Computed values

Within r2SCAN+rVV10, K3PaU2As6 [C2/m] is found to have a magnetic moment of 0.00 μB/atom.
InVTe3 [P21/m] was studied in r2SCAN+rVV10, where its magnetic moment equals 0.00 μB/atom.
orthorhombic nickel arsenate was studied in r2SCAN+U, where its magnetic moment equals 0.15 μB/atom.
Within r2SCAN, TlBa2F8 [Imm2] is found to have a magnetic moment of 0.09 μB/atom.
Within r2SCAN+U+rVV10, Rb3KCr2Cl9 [P-3m1] is found to have a magnetic moment of 0.47 μB/atom.
VGa [P21/m] was studied in r2SCAN, where its magnetic moment equals 0.00 μB/atom.
Within r2SCAN, MnPtZn2 [I4/mmm] is found to have a magnetic moment of 0.00 μB/atom.
Within r2SCAN+U, ZnFeIrO6 [P-31c] is found to have a magnetic moment of 0.00 μB/atom.
Y2Co3Sn5 [Cmc21] was studied in r2SCAN, where its magnetic moment equals 0.00 μB/atom.
AgBiO3 [Cmmm] was studied in r2SCAN, where its magnetic moment equals 0.00 μB/atom.
Mg2IrPt9 [P4/mmm] was studied in r2SCAN, where its magnetic moment equals 0.15 μB/atom.
Ba4TiRe2O12 [R-3m] was studied in r2SCAN+U, where its magnetic moment equals 0.11 μB/atom.